crystal	space group	case	method	remark	result
copper	Fm-3m	Al-W complex formed by replacing two Cu atoms with one Al and one W, 108-site cell, d_pair = 2.66 Å, site-to-site distance 2.53 Å, 4 host neighbors in common	DFT-r2SCAN	this method missed its lab check on indium's pairs in Cu and Ag; may not be converged with the k-mesh	binding energy (positive if they attract) 0.043 eV
indium gallium oxide (amorphous, 1 In per 5 Ga)	-	O atom (of a hydroxyl; neighbours Ga at 1.94 Å (which has 5 O), Ga at 2.02 Å (5 O); H at 0.974 Å; 0.97 Å from the defect) at interstitial H (charge +1; as a hydroxyl; nearest metals Ga at 2.4 Å, Ga at 2.5 Å, Ga at 2.9 Å, In at 3.0 Å and Ga at 3.1 Å)	HSE06 on r2SCAN geometries	such values missed their lab check; a learned potential made the glass; includes a lasting rearrangement of the glass	quadrupole coupling C_Q of ¹⁷O -5.88 MHz; field-gradient asymmetry η 0.70
InGaZnO4 (amorphous)	-	O atom (bonded to 1 In, 1 Ga and 1 Zn; 2.69 Å from the defect) at interstitial H (charge -1; as H on metal; nearest metals In at 1.8 Å, In at 2.2 Å, Zn at 2.4 Å, Ga at 3.1 Å and Ga at 3.3 Å)	LAK on r2SCAN geometries	such values missed their lab check; a learned potential made the glass; usually not the lowest form at this charge; includes a lasting rearrangement of the glass	quadrupole coupling C_Q of ¹⁷O 5.56 MHz
H interstitial near the amorphous HfO2/monolayer WS2 interface	-	amorphous HfO2 layer, 5.6 Å away from interface 2, bonded to 1 oxygen when the charge is +1 and to 3 hafnium when it is -1	HSE06+D3(BJ)	one site in one model; one charge is only metastable; the H stays a proton, with its electrons on the stack's own atoms; its depth differs with its charge; this method missed its lab check	transition level above valence band of monolayer WS2 (+1/0) 4.53 eV; transition level below conduction band of monolayer WS2 (+1/0) -2.46 eV; transition level above valence band of amorphous HfO2 (+1/0) 5.84 eV; transition level below conduction band of amorphous HfO2 (+1/0) -0.29 eV